Computed values

We ran DFT (r2SCAN) on LaAuCu4 (F-43m) and found that its average DOS within approximately ±0.4 eV of the Fermi level is 0.452 states/eV per atom. We ran DFT (PBEsol) on InAl4Sb5 (100) (I-4) (4.9 Å film) and found that its surface energy σ is 0.87 J/m2. When Cd incorporated on the Ga sublattice (CdGa) (site 1 of 4) in Ga4Al4NP7 (P1) (1 in 8) is calculated with DFT (r2SCAN) (remark: doubtful: the moment doesn't fit the electron count, so bands are partly filled on this k-mesh), the net magnetic moment of the simulation cell (spin only) is 0.556 μB and the highest spin moment of any atom is 0.123 μB. We ran SevenNet-0 (machine-learned potential) on MgAg8In2 (100) (C2/m) (21.5 Å film) and found that its surface energy σ is 0.60 J/m2. We ran HLE17 on Al8P5Bi2As (Pm) and found that its reciprocal of the direction-averaged inverse hole effective mass is 0.277 m_0. When an isolated sheet of CaC12 (P6/mmm) (3 layers) is calculated with rev-vdW-DF2, the average DOS within approximately ±0.2 eV of the Fermi level is 0.192 states/eV per atom. When Mn incorporated on the Au sublattice (MnAu) in Rb2AuBi (Cmcm) (1 in 8) is calculated with r2SCAN+rVV10, the net magnetic moment of the simulation cell (spin only) is 4 μB and the highest spin moment of any atom is 4.153 μB. We ran HISS+SOC on P substituting for Si (site 5 of 7) in GeSi15 (R3) (1 in 30) and found that its average DOS within approximately ±0.4 eV of the Fermi level is 0.156 states/eV per atom.